DFT results

SG4 predicts that Ca2Au3Si in R-3m, No. 166 has a mean density of states in a window of roughly ±0.2 eV centred on E_F of 0.372 states/eV per atom. DFT-LDA predicts that AgMn2InTe4 in I-42m (+0.75% biaxial strain in the (001) plane) has a magnetic moment of 0.00 μB/atom.